Computed values

CeCo9Ge4 (space group I4/mcm, no. 140)
functional: r²SCAN+DMFT at 600 K with a fixed double counting and no 4f levels on trivalent Ce
absorption coefficient at a wavelength of 5000 nm from dynamical mean-field theory: 29.8 per μm
paramagnetic gap from the DMFT optics calculation: 0.0 eV
DMFT optical spectral weight below 0.5 eV relative to band theory: 90 %
R(5000 nm) from DMFT: 85 %
DMFT solar absorptance of a flat surface: 41.1 %